First-principles data

α-cristobalite SiO2(101) slab with single (Q3) silanols at a coverage of 4.9 nm⁻², surface O atom (bonded to H and Si, and to Hf of the adsorbate; level with the adsorbate-free surface's top heavy atom) beside the adsorbed product of the step Hf-O-H* + Zr(NMe2)4 → Hf-O-Zr(NMe2)3* + HNMe2 (earlier: HfCl4 binds at O-H and loses Cl as HCl, then H2O replaces the grafted group's Cl with OH, releasing HCl (three times)), at a coverage of 0.61/nm²; r2SCAN+rVV10 (remark: the product may have lower forms); bond length O-H: 0.97 Å; bond length O-Si: 1.66 Å; bond length O-Hf (to the adsorbate): 2.30 Å